Relaxed structures from a DFT study of interstitial Mo inside the layer in free-standing monolayer MoSi2N4

They can include metastable forms and reference structures, such as a clean host or a free molecule. Learned potentials proposed many of the starting structures, and made any amorphous part.

A slab (Mo37N144Si72, net moment 6 μB), relaxed in HSE06:
253
Lattice="17.2989 0 0 -8.6494 14.9813 0 0 0 23" pbc="T T F"
N 1.442 0.833 5.987
N 4.325 0.833 5.987
N 7.208 0.833 5.987
N 10.091 0.833 5.987
N 12.974 0.833 5.987
N 15.857 0.833 5.987
N 0 3.33 5.987
N 2.883 3.33 5.987
N 5.766 3.33 5.987
N 8.649 3.33 5.987
N 11.533 3.33 5.987
N 14.416 3.33 5.987
N -1.442 5.826 5.987
N 1.442 5.826 5.987
N 4.325 5.826 5.987
N 7.208 5.826 5.987
N 10.091 5.826 5.987
N 12.974 5.826 5.987
N -2.883 8.323 5.987
N 0 8.323 5.987
N 2.883 8.323 5.987
N 5.766 8.323 5.987
N 8.649 8.323 5.987
N 11.533 8.323 5.987
N -4.325 10.82 5.987
N -1.442 10.82 5.987
N 1.442 10.82 5.987
N 4.325 10.82 5.987
N 7.208 10.82 5.987
N 10.091 10.82 5.987
N -5.766 13.317 5.987
N -2.883 13.317 5.987
N 0 13.317 5.987
N 2.883 13.317 5.987
N 5.766 13.317 5.987
N 8.649 13.317 5.987
Si 0 1.665 6.484
Si 2.883 1.665 6.484
Si 5.766 1.665 6.484
Si 8.649 1.665 6.484
Si 11.533 1.665 6.484
Si 14.416 1.665 6.484
Si -1.442 4.162 6.484
Si 1.442 4.162 6.484
Si 4.325 4.162 6.484
Si 7.208 4.162 6.484
Si 10.091 4.162 6.484
Si 12.974 4.162 6.484
Si -2.883 6.659 6.484
Si 0 6.659 6.484
Si 2.883 6.659 6.484
Si 5.766 6.659 6.484
Si 8.649 6.659 6.484
Si 11.533 6.659 6.484
Si -4.325 9.156 6.484
Si -1.442 9.156 6.484
Si 1.442 9.156 6.484
Si 4.325 9.156 6.484
Si 7.208 9.156 6.484
Si 10.091 9.156 6.484
Si -5.766 11.653 6.484
Si -2.883 11.653 6.484
Si 0 11.653 6.484
Si 2.883 11.653 6.484
Si 5.766 11.653 6.484
Si 8.649 11.653 6.484
Si -7.208 14.149 6.484
Si -4.325 14.149 6.484
Si -1.442 14.149 6.484
Si 1.442 14.149 6.484
Si 4.325 14.149 6.484
Si 7.208 14.149 6.484
N 0 1.665 8.219
N 2.883 1.665 8.219
N 5.766 1.665 8.219
N 8.649 1.665 8.219
N 11.533 1.665 8.219
N 14.416 1.665 8.219
N -1.442 4.162 8.219
N 1.442 4.162 8.219
N 4.325 4.162 8.219
N 7.208 4.162 8.219
N 10.091 4.162 8.219
N 12.974 4.162 8.219
N -2.883 6.659 8.219
N 0 6.659 8.219
N 2.883 6.659 8.219
N 5.766 6.659 8.219
N 8.649 6.659 8.219
N 11.533 6.659 8.219
N -4.325 9.156 8.219
N -1.442 9.156 8.219
N 1.442 9.156 8.219
N 4.325 9.156 8.219
N 7.208 9.156 8.219
N 10.091 9.156 8.219
N -5.766 11.652 8.219
N -2.883 11.653 8.219
N 0 11.653 8.219
N 2.883 11.653 8.219
N 5.766 11.653 8.219
N 8.65 11.652 8.219
N -7.208 14.149 8.219
N -4.325 14.149 8.219
N -1.442 14.149 8.219
N 1.442 14.149 8.219
N 4.325 14.149 8.219
N 7.208 14.149 8.219
Mo 0 0 9.45
Mo 2.883 0 9.45
Mo 5.766 0 9.45
Mo 8.65 0 9.45
Mo 11.533 0 9.45
Mo 14.416 0 9.45
Mo -1.442 2.497 9.45
Mo 1.442 2.497 9.45
Mo 4.325 2.497 9.45
Mo 7.208 2.497 9.45
Mo 10.091 2.497 9.45
Mo 12.974 2.497 9.45
Mo -2.883 4.994 9.45
Mo 0 4.994 9.45
Mo 2.883 4.994 9.45
Mo 5.766 4.994 9.45
Mo 8.649 4.994 9.45
Mo 11.533 4.994 9.45
Mo -4.325 7.491 9.45
Mo -1.442 7.491 9.45
Mo 1.442 7.491 9.45
Mo 4.325 7.491 9.45
Mo 7.208 7.491 9.45
Mo 10.091 7.491 9.45
Mo -5.766 9.988 9.45
Mo -2.883 9.988 9.45
Mo 0 9.988 9.45
Mo 2.883 9.988 9.45
Mo 5.766 9.988 9.45
Mo 8.65 9.988 9.45
Mo -7.208 12.485 9.45
Mo -4.325 12.485 9.45
Mo -1.442 12.485 9.45
Mo 1.442 12.485 9.45
Mo 4.325 12.485 9.45
Mo 7.208 12.485 9.45
N 0 1.665 10.681
N 2.883 1.665 10.681
N 5.766 1.665 10.681
N 8.65 1.665 10.681
N 11.533 1.665 10.681
N 14.416 1.665 10.681
N -1.442 4.162 10.681
N 1.442 4.162 10.681
N 4.325 4.162 10.681
N 7.208 4.162 10.681
N 10.091 4.162 10.681
N 12.974 4.162 10.681
N -2.883 6.659 10.681
N 0 6.659 10.681
N 2.883 6.659 10.681
N 5.766 6.659 10.681
N 8.649 6.659 10.681
N 11.533 6.659 10.681
N -4.325 9.156 10.681
N -1.442 9.156 10.681
N 1.442 9.156 10.681
N 4.325 9.156 10.681
N 7.208 9.156 10.681
N 10.091 9.156 10.681
N -5.766 11.653 10.681
N -2.883 11.653 10.681
N 0 11.653 10.681
N 2.883 11.653 10.681
N 5.766 11.653 10.681
N 8.65 11.653 10.681
N -7.208 14.15 10.681
N -4.325 14.149 10.681
N -1.442 14.149 10.681
N 1.442 14.149 10.681
N 4.325 14.149 10.681
N 7.208 14.149 10.681
Si 0 1.665 12.415
Si 2.884 1.665 12.415
Si 5.767 1.665 12.415
Si 8.65 1.665 12.415
Si 11.533 1.665 12.415
Si 14.416 1.665 12.415
Si -1.442 4.162 12.415
Si 1.442 4.162 12.415
Si 4.325 4.162 12.415
Si 7.208 4.162 12.415
Si 10.091 4.162 12.415
Si 12.974 4.162 12.415
Si -2.883 6.659 12.415
Si 0 6.659 12.415
Si 2.883 6.659 12.415
Si 5.766 6.659 12.415
Si 8.65 6.659 12.415
Si 11.533 6.659 12.415
Si -4.325 9.156 12.415
Si -1.442 9.156 12.415
Si 1.442 9.156 12.415
Si 4.325 9.156 12.415
Si 7.208 9.156 12.415
Si 10.091 9.156 12.415
Si -5.766 11.652 12.415
Si -2.883 11.652 12.415
Si 0 11.653 12.415
Si 2.883 11.653 12.415
Si 5.766 11.652 12.415
Si 8.649 11.652 12.415
Si -7.208 14.149 12.415
Si -4.325 14.149 12.415
Si -1.441 14.149 12.415
Si 1.442 14.149 12.415
Si 4.325 14.149 12.415
Si 7.208 14.149 12.415
N 1.442 0.833 12.912
N 4.325 0.833 12.912
N 7.208 0.833 12.912
N 10.091 0.833 12.912
N 12.974 0.833 12.912
N 15.857 0.833 12.912
N 0 3.33 12.912
N 2.883 3.33 12.912
N 5.766 3.33 12.912
N 8.65 3.33 12.912
N 11.533 3.33 12.912
N 14.416 3.33 12.912
N -1.442 5.826 12.912
N 1.442 5.826 12.912
N 4.325 5.826 12.912
N 7.208 5.826 12.912
N 10.091 5.826 12.912
N 12.974 5.826 12.912
N -2.883 8.323 12.912
N 0 8.323 12.912
N 2.883 8.323 12.912
N 5.766 8.323 12.912
N 8.649 8.323 12.912
N 11.533 8.323 12.912
N -4.325 10.82 12.912
N -1.442 10.82 12.912
N 1.442 10.82 12.912
N 4.325 10.82 12.912
N 7.208 10.82 12.912
N 10.091 10.82 12.912
N -5.766 13.317 12.912
N -2.883 13.317 12.912
N 0 13.317 12.912
N 2.883 13.317 12.912
N 5.766 13.317 12.912
N 8.649 13.317 12.912
Mo 1.44 0.817 17.013

A slab (Mo37N144Si72, charge +2), relaxed in rev-vdW-DF2:
253
Lattice="17.4158 0 0 -8.7079 15.0825 0 0 0 23" pbc="T T F"
N 0.001 3.424 7.913
N -5.743 13.371 7.913
N 5.744 13.371 7.913
N 1.457 0.841 7.975
N 4.356 0.835 8.02
N 7.258 0.838 8.018
N 10.159 0.838 8.018
N 13.061 0.835 8.021
N 15.961 0.841 7.975
N 2.901 3.354 8.02
N 5.805 3.351 8.017
N 8.709 3.352 8.015
N 11.612 3.352 8.017
N 14.516 3.354 8.021
N -1.454 5.886 8.01
N 1.455 5.886 8.01
N 4.355 5.866 8.018
N 7.258 5.865 8.015
N 10.159 5.865 8.015
N 13.062 5.866 8.018
N -2.9 8.38 8.014
N 0.001 8.386 8.01
N 2.901 8.38 8.014
N 5.805 8.379 8.018
N 8.709 8.38 8.017
N 11.612 8.379 8.018
N -4.338 10.88 8.01
N -1.445 10.89 8.01
N 1.446 10.89 8.01
N 4.339 10.88 8.01
N 7.254 10.894 8.021
N 10.163 10.894 8.021
N -2.883 13.4 8.01
N 0.001 13.405 8.014
N 2.884 13.4 8.011
N 8.709 13.401 7.975
Si 0.001 1.754 8.345
Si -7.189 14.206 8.345
Si 7.19 14.206 8.345
Si 2.917 1.684 8.513
Si 5.812 1.678 8.508
Si 8.708 1.679 8.506
Si 11.604 1.679 8.508
Si 14.5 1.684 8.513
Si -1.457 4.22 8.489
Si 1.459 4.22 8.489
Si 4.36 4.194 8.508
Si 7.259 4.191 8.505
Si 10.158 4.191 8.505
Si 13.057 4.194 8.508
Si -2.907 6.712 8.507
Si 0.001 6.718 8.501
Si 2.908 6.712 8.507
Si 5.809 6.702 8.506
Si 8.709 6.701 8.505
Si 11.608 6.702 8.506
Si -4.349 9.209 8.507
Si -1.449 9.218 8.503
Si 1.45 9.218 8.503
Si 4.35 9.209 8.507
Si 7.256 9.21 8.508
Si 10.161 9.21 8.508
Si -5.782 11.71 8.489
Si -2.89 11.724 8.501
Si 0.001 11.729 8.503
Si 2.891 11.724 8.501
Si 5.784 11.71 8.489
Si 8.709 11.715 8.513
Si -4.324 14.236 8.489
Si -1.441 14.245 8.507
Si 1.442 14.245 8.507
Si 4.325 14.236 8.489
N 0.001 1.935 10.128
N -7.032 14.115 10.129
N 7.034 14.116 10.128
N -1.457 4.228 10.246
N 1.458 4.228 10.246
N -5.775 11.707 10.246
N 2.89 11.723 10.25
N 5.776 11.707 10.246
N -4.318 14.231 10.246
N 4.319 14.231 10.246
N 2.893 1.67 10.262
N 5.806 1.677 10.256
N 8.709 1.679 10.254
N 11.611 1.677 10.256
N 14.524 1.67 10.262
N 4.356 4.189 10.256
N 7.258 4.19 10.254
N 10.159 4.19 10.254
N 13.061 4.189 10.256
N -2.906 6.71 10.255
N 0.001 6.719 10.25
N 2.907 6.71 10.255
N 5.809 6.702 10.254
N 8.709 6.703 10.254
N 11.608 6.702 10.254
N -4.349 9.21 10.255
N -1.449 9.218 10.252
N 1.45 9.218 10.252
N 4.351 9.21 10.255
N 7.258 9.217 10.256
N 10.159 9.217 10.256
N -2.889 11.723 10.25
N 0.001 11.729 10.252
N 8.709 11.743 10.261
N -1.443 14.245 10.255
N 1.444 14.245 10.255
Mo 0.001 0 10.459
Mo 5.823 -0.001 11.5
Mo 8.709 0.003 11.5
Mo 11.594 -0.001 11.5
Mo 4.353 2.513 11.5
Mo 7.258 2.516 11.5
Mo 10.159 2.516 11.5
Mo 13.064 2.513 11.5
Mo -1.449 2.577 11.5
Mo 1.45 2.577 11.501
Mo -2.909 5.043 11.5
Mo 2.91 5.043 11.5
Mo 5.808 5.027 11.5
Mo 8.709 5.028 11.5
Mo 11.608 5.027 11.5
Mo 0.001 5.06 11.5
Mo -1.451 7.549 11.5
Mo 1.453 7.549 11.5
Mo 4.357 7.54 11.5
Mo 7.259 7.539 11.5
Mo 10.158 7.539 11.5
Mo 13.06 7.54 11.5
Mo -5.795 10.041 11.5
Mo 5.796 10.041 11.5
Mo -2.896 10.051 11.5
Mo 0.001 10.055 11.5
Mo 2.897 10.051 11.5
Mo 8.709 10.057 11.5
Mo -7.2 12.539 11.5
Mo 7.202 12.539 11.5
Mo -4.325 12.553 11.5
Mo -1.444 12.566 11.5
Mo 1.445 12.566 11.5
Mo 4.327 12.553 11.5
Mo -5.75 15.05 11.5
Mo 5.752 15.05 11.5
Mo 0.001 0 12.542
N 2.893 1.67 12.739
N 5.806 1.677 12.744
N 8.708 1.679 12.745
N 11.611 1.677 12.744
N 14.524 1.67 12.739
N 4.356 4.189 12.744
N 7.258 4.19 12.746
N 10.159 4.19 12.746
N 13.061 4.189 12.744
N -2.906 6.71 12.745
N 0.001 6.719 12.75
N 2.907 6.71 12.745
N 5.809 6.702 12.745
N 8.709 6.703 12.746
N 11.608 6.702 12.745
N -4.349 9.21 12.745
N -1.449 9.218 12.748
N 1.45 9.218 12.748
N 4.351 9.21 12.745
N 7.258 9.217 12.744
N 10.159 9.217 12.744
N -2.889 11.723 12.75
N 0.001 11.729 12.748
N 2.89 11.723 12.75
N 8.709 11.743 12.738
N -1.443 14.245 12.745
N 1.444 14.245 12.745
N -1.456 4.228 12.754
N 1.458 4.228 12.754
N -5.775 11.707 12.754
N 5.776 11.707 12.753
N -4.317 14.231 12.754
N 4.319 14.231 12.753
N 0 1.935 12.872
N -7.032 14.115 12.872
N 7.034 14.116 12.871
Si 2.917 1.684 14.488
Si 5.812 1.678 14.492
Si 8.708 1.679 14.493
Si 11.605 1.678 14.492
Si 14.499 1.684 14.488
Si -1.457 4.22 14.511
Si 1.459 4.22 14.511
Si 4.36 4.194 14.492
Si 7.259 4.191 14.495
Si 10.158 4.191 14.495
Si 13.057 4.194 14.492
Si -2.907 6.712 14.493
Si 0.001 6.718 14.499
Si 2.908 6.712 14.493
Si 5.808 6.702 14.493
Si 8.709 6.701 14.495
Si 11.609 6.702 14.493
Si -4.349 9.209 14.493
Si -1.449 9.218 14.497
Si 1.45 9.218 14.497
Si 4.35 9.209 14.493
Si 7.256 9.21 14.492
Si 10.161 9.21 14.492
Si -5.782 11.71 14.511
Si -2.889 11.724 14.499
Si 0.001 11.729 14.497
Si 2.891 11.724 14.498
Si 5.783 11.71 14.51
Si 8.709 11.715 14.487
Si -4.324 14.236 14.511
Si -1.441 14.245 14.493
Si 1.442 14.245 14.493
Si 4.325 14.236 14.511
Si 0.001 1.754 14.655
Si -7.189 14.206 14.655
Si 7.19 14.206 14.655
N 1.457 0.841 15.025
N 4.356 0.835 14.98
N 7.258 0.838 14.982
N 10.159 0.838 14.982
N 13.061 0.835 14.979
N 15.96 0.841 15.026
N 2.901 3.355 14.98
N 5.805 3.351 14.983
N 8.709 3.352 14.985
N 11.612 3.352 14.983
N 14.516 3.355 14.98
N -1.454 5.886 14.99
N 1.455 5.886 14.99
N 4.355 5.867 14.982
N 7.258 5.865 14.985
N 10.159 5.865 14.985
N 13.062 5.867 14.982
N -2.9 8.38 14.986
N 0.001 8.386 14.99
N 2.901 8.38 14.986
N 5.805 8.379 14.982
N 8.709 8.38 14.983
N 11.612 8.379 14.982
N -4.337 10.88 14.99
N -1.445 10.89 14.99
N 1.446 10.89 14.99
N 4.339 10.88 14.989
N 7.254 10.894 14.979
N 10.163 10.894 14.979
N -2.883 13.4 14.99
N 0.001 13.405 14.986
N 2.884 13.4 14.989
N 8.709 13.402 15.025
N 0 3.424 15.087
N -5.742 13.371 15.087
N 5.744 13.371 15.087

A slab (Mo37N144Si72, charge +1, net moment 1 μB), relaxed in rev-vdW-DF2:
253
Lattice="17.4158 0 0 -8.7079 15.0825 0 0 0 23" pbc="T T F"
N 0.001 3.425 7.897
N -5.742 13.37 7.897
N 5.743 13.37 7.897
N 1.461 0.844 7.954
N 4.357 0.835 8.015
N 7.258 0.838 8.015
N 10.158 0.838 8.015
N 13.06 0.835 8.015
N 15.956 0.844 7.954
N 2.901 3.356 8.015
N 5.805 3.351 8.015
N 8.708 3.352 8.012
N 11.612 3.351 8.015
N 14.515 3.356 8.015
N -1.454 5.886 8.007
N 1.455 5.886 8.007
N 4.355 5.867 8.015
N 7.258 5.865 8.012
N 10.159 5.865 8.012
N 13.062 5.867 8.015
N -2.9 8.38 8.011
N 0 8.386 8.007
N 2.901 8.38 8.011
N 5.805 8.378 8.015
N 8.708 8.38 8.015
N 11.612 8.378 8.015
N -4.337 10.88 8.006
N -1.445 10.89 8.007
N 1.446 10.89 8.007
N 4.338 10.88 8.006
N 7.253 10.892 8.015
N 10.164 10.892 8.015
N -2.883 13.399 8.006
N 0 13.405 8.011
N 2.883 13.399 8.006
N 8.709 13.395 7.953
Si 0 1.75 8.347
Si -7.192 14.207 8.347
Si 7.193 14.208 8.346
Si 2.914 1.682 8.511
Si 5.81 1.677 8.512
Si 8.708 1.678 8.509
Si 11.607 1.677 8.512
Si 14.502 1.682 8.511
Si -1.454 4.216 8.49
Si 1.455 4.216 8.49
Si 4.357 4.193 8.512
Si 7.258 4.19 8.509
Si 10.159 4.19 8.508
Si 13.059 4.193 8.512
Si -2.906 6.711 8.509
Si 0.001 6.717 8.504
Si 2.907 6.711 8.509
Si 5.808 6.702 8.51
Si 8.708 6.702 8.509
Si 11.609 6.702 8.509
Si -4.349 9.21 8.509
Si -1.449 9.218 8.506
Si 1.45 9.218 8.505
Si 4.35 9.21 8.509
Si 7.255 9.213 8.512
Si 10.161 9.213 8.512
Si -5.783 11.715 8.49
Si -2.891 11.724 8.504
Si 0 11.729 8.505
Si 2.892 11.724 8.504
Si 5.784 11.715 8.49
Si 8.708 11.718 8.511
Si -4.329 14.234 8.49
Si -1.443 14.244 8.509
Si 1.444 14.244 8.509
Si 4.33 14.234 8.49
N 0.001 1.929 10.111
N -7.038 14.118 10.111
N 7.039 14.119 10.111
N -1.454 4.225 10.244
N 1.455 4.225 10.244
N -5.776 11.71 10.244
N 5.777 11.71 10.244
N -4.321 14.23 10.244
N 4.322 14.23 10.244
N 2.897 1.672 10.259
N 5.806 1.676 10.257
N 8.708 1.678 10.255
N 11.611 1.676 10.257
N 14.52 1.673 10.259
N 4.354 4.19 10.257
N 7.257 4.19 10.254
N 10.159 4.19 10.254
N 13.062 4.19 10.257
N -2.905 6.71 10.255
N 0 6.718 10.251
N 2.906 6.71 10.255
N 5.808 6.702 10.255
N 8.708 6.703 10.254
N 11.609 6.702 10.255
N -4.349 9.211 10.255
N -1.449 9.218 10.252
N 1.45 9.218 10.252
N 4.35 9.211 10.255
N 7.257 9.217 10.257
N 10.16 9.217 10.257
N -2.889 11.723 10.251
N 0 11.729 10.252
N 2.89 11.723 10.25
N 8.709 11.738 10.258
N -1.443 14.244 10.255
N 1.444 14.244 10.255
Mo 0.001 0.001 10.464
Mo 8.708 0.002 11.5
Mo 4.353 2.513 11.5
Mo 7.258 2.515 11.5
Mo 10.159 2.515 11.5
Mo 13.064 2.513 11.5
Mo -1.455 2.57 11.5
Mo 1.456 2.57 11.5
Mo -2.905 5.042 11.5
Mo 2.906 5.042 11.5
Mo 5.807 5.027 11.5
Mo 8.708 5.028 11.5
Mo 11.609 5.027 11.5
Mo 0.001 5.056 11.5
Mo -4.355 7.541 11.5
Mo -1.451 7.549 11.5
Mo 1.452 7.549 11.5
Mo 4.356 7.541 11.5
Mo 7.258 7.54 11.5
Mo 10.159 7.54 11.5
Mo -5.794 10.045 11.5
Mo 5.795 10.045 11.5
Mo -2.896 10.051 11.5
Mo 0 10.055 11.5
Mo 2.897 10.051 11.5
Mo 8.709 10.057 11.5
Mo -7.21 12.538 11.5
Mo 7.211 12.538 11.5
Mo -4.329 12.555 11.5
Mo -1.444 12.565 11.5
Mo 1.445 12.565 11.5
Mo 4.33 12.555 11.5
Mo -5.755 15.058 11.5
Mo -2.888 15.078 11.5
Mo 2.889 15.078 11.5
Mo 5.756 15.058 11.5
Mo 0.001 0 12.537
N 2.897 1.672 12.741
N 5.806 1.676 12.743
N 8.708 1.678 12.745
N 11.611 1.676 12.743
N 14.52 1.672 12.741
N 4.354 4.19 12.743
N 7.257 4.19 12.746
N 10.159 4.19 12.746
N 13.062 4.19 12.743
N -2.905 6.711 12.745
N 0 6.719 12.75
N 2.906 6.71 12.745
N 5.808 6.702 12.745
N 8.708 6.703 12.746
N 11.609 6.702 12.745
N -4.349 9.211 12.745
N -1.449 9.218 12.748
N 1.45 9.218 12.748
N 4.35 9.211 12.745
N 7.257 9.217 12.743
N 10.16 9.217 12.743
N -2.889 11.723 12.749
N 0 11.729 12.748
N 2.89 11.723 12.749
N 8.708 11.738 12.741
N -1.443 14.244 12.745
N 1.444 14.244 12.745
N -1.454 4.225 12.756
N 1.456 4.225 12.756
N -5.776 11.71 12.756
N 5.777 11.71 12.756
N -4.321 14.23 12.756
N 4.322 14.23 12.756
N 0 1.929 12.889
N -7.037 14.118 12.889
N 7.039 14.119 12.888
Si 2.914 1.682 14.489
Si 5.81 1.677 14.488
Si 8.708 1.678 14.49
Si 11.606 1.677 14.488
Si 14.502 1.683 14.489
Si -1.454 4.216 14.51
Si 1.455 4.216 14.51
Si 4.357 4.193 14.488
Si 7.258 4.19 14.491
Si 10.159 4.19 14.491
Si 13.06 4.193 14.488
Si -2.906 6.711 14.491
Si 0.001 6.717 14.496
Si 2.907 6.711 14.491
Si 5.808 6.702 14.49
Si 8.708 6.702 14.491
Si 11.609 6.702 14.49
Si -4.349 9.21 14.491
Si -1.449 9.218 14.495
Si 1.45 9.218 14.494
Si 4.35 9.21 14.49
Si 7.256 9.213 14.488
Si 10.161 9.213 14.488
Si -5.783 11.715 14.51
Si -2.891 11.724 14.496
Si 0 11.729 14.494
Si 2.892 11.724 14.496
Si 5.784 11.715 14.51
Si 8.708 11.718 14.489
Si -4.329 14.234 14.51
Si -1.443 14.244 14.491
Si 1.444 14.244 14.49
Si 4.33 14.234 14.51
Si 0 1.751 14.654
Si -7.191 14.207 14.654
Si 7.193 14.208 14.653
N 1.461 0.844 15.045
N 4.357 0.834 14.985
N 7.258 0.838 14.985
N 10.158 0.838 14.985
N 13.06 0.835 14.985
N 15.955 0.844 15.046
N 2.901 3.356 14.985
N 5.805 3.351 14.985
N 8.708 3.352 14.987
N 11.612 3.351 14.985
N 14.515 3.356 14.985
N -1.454 5.886 14.994
N 1.455 5.886 14.994
N 4.355 5.867 14.985
N 7.258 5.865 14.987
N 10.159 5.865 14.987
N 13.062 5.867 14.985
N -2.9 8.38 14.989
N 0 8.386 14.993
N 2.901 8.38 14.989
N 5.805 8.379 14.985
N 8.708 8.38 14.985
N 11.612 8.379 14.985
N -4.337 10.88 14.994
N -1.445 10.89 14.993
N 1.446 10.89 14.993
N 4.338 10.88 14.993
N 7.253 10.893 14.984
N 10.164 10.893 14.985
N -2.882 13.399 14.994
N 0 13.405 14.989
N 2.883 13.4 14.993
N 8.708 13.396 15.045
N 0 3.425 15.103
N -5.741 13.37 15.103
N 5.743 13.37 15.103
